Simulation summary

With r²SCAN+rVV10, we obtain for tetrakis(tert-butoxo)hafnium adsorbed on a full inhibitor layer of bis(dimethylamino)dimethylsilane (bound by SiMe2(NMe2)2 + H* → SiC4H12N* + C2H7N; 1.7 per nm²), less one molecule per cell, on amorphous HfO2 with 6.7 OH per nm² (1.19 nm² cell) (remark: crowded by its periodic images; one patch of a glass that a learned potential made) a shortest distance from the molecule's H to the surface's Hf of 3.03 Å, a height of the precursor's Hf above the undisturbed layer's top heavy atom of -0.4 Å and a net Bader charge of the adsorbed molecule of -0.01 e.